Calculated properties

When an S atom (bonded to 3 Si of the surface) of adsorbed atomic S on clean CoSi₂(111) surface with Si–Co–Si trilayer termination (coverage 0.91 per nm²) is calculated with r²SCAN+rVV10 (remark: a bond of the surface opens), the shortest bond length S-Si (to the surface) is 2.34 Å, the longest bond length S-Si (to the surface) is 2.35 Å and the height above the adsorbate-free surface's top heavy atom is 1.2 Å.